DFT results

Cu₃S₂ (copper sulfide) (space group P-42₁m, #113) by HSE06 -> computed band gap 0.0 eV
GdCdSbO (space group P4/nmm, #129) by r2SCAN -> computed band gap 0.7 eV
MnCoAs₂ (manganese cobalt arsenide) (space group Pmc2₁, #26) by HSE06 -> computed band gap 0.0 eV
Sr₃RhTi₂O₉ (strontium rhodium titanium oxide) (space group P4/mmm, #123) by HSE06 -> computed band gap 0.0 eV
RbCe₂SbS₈ (space group Cm, #8) by HSE06 -> computed band gap 1.9 eV
TlNiMo₂O₈ (thallium nickel molybdenum oxide) (space group P-3m1, #164) by HSE06 -> computed band gap 0.8 eV
intermetallic LaRuSn₃ (space group I4mm, #107) by r2SCAN -> computed band gap 0.0 eV [lab value: LaRuSn3 (Pr3Rh4Sn13 type, Pm-3n): band gap = 0 eV (a metal, no gap)]
TbHoCF₂ (space group P3m1, #156) by HSE06 (remark: 4f levels left out) -> computed band gap 1.9 eV
BaCoS2 (space group P21/m) by HSE06 -> computed band gap 2.1 eV
YGaS₃ (yttrium gallium sulfide) (space group Ama2, #40) by HSE06 -> computed band gap 2.8 eV
Sr4Cr3O10 (space group I4/mmm) by HSE06 -> computed band gap 2.0 eV
Gd6PoO12 (space group R-3) by HSE06 -> computed band gap 2.6 eV
TlBrCl4 (space group C2/c) by HSE06 -> computed band gap 2.7 eV
Cs₅IBr₄ (space group Immm, #71) by HSE06 -> computed band gap 5.0 eV
Ce2Ni4GeSi3 (space group P-4m2) by HSE06 -> computed band gap 0.0 eV
ScNpBr6 (space group C2/m) by HSE06 -> computed band gap 2.7 eV
Mn₂O(PO₄) (space group C2/c, #15) by HSE06 -> computed band gap 2.0 eV
Ag₈TiSe₆ (silver titanium selenide) (space group Pmn2₁, #31) by r2SCAN -> computed band gap 0.9 eV
ThOI (space group R-3m, #166) by HSE06 -> computed band gap 1.0 eV
Ag₂PbAlF₈ (silver lead aluminum fluoride) (space group P-1, #2) by HSE06 -> computed band gap 0.7 eV
K₃Li₂RuF₉ (potassium lithium ruthenium fluoride) (space group P-3m1, #164) by r2SCAN -> computed band gap 0.6 eV
intermetallic Ba₃Ag₂Zn₃ (space group Cmcm, #63) by r2SCAN -> computed band gap 0.0 eV
Pd2PtTe6 (space group C2/m) by r2SCAN+rVV10 -> computed band gap 0.0 eV
Ba₄Pu₃MoO₁₂ (barium plutonium molybdenum oxide) (space group Im-3m, #229) by HSE06 -> computed band gap 1.5 eV
CaY2Zn2 (space group P4/mbm) by r2SCAN -> computed band gap 0.0 eV
intermetallic Sc₅TiPt₆ (space group Immm, #71) by r2SCAN -> computed band gap 0.0 eV
Ag₂HgGeTe₃S (space group Cm, #8) by GW (G₀W₀@r2SCAN) -> computed band gap 0.7 eV
intermetallic PuPb₂ (space group I4₁/amd, #141) by r2SCAN -> computed band gap 0.0 eV
intermetallic Ca₃MgRh₈ (space group R3m, #160) by HSE06 -> computed band gap 0.0 eV
MoO(PO₄) (space group P4/n, #85) by HSE06 -> computed band gap 2.6 eV
NaMoSi₂O₆ (space group C2/c, #15) by HSE06 -> computed band gap 3.8 eV
intermetallic Y₃Mg₃Ir₂Pd (space group P-62m, #189) by r2SCAN -> computed band gap 0.0 eV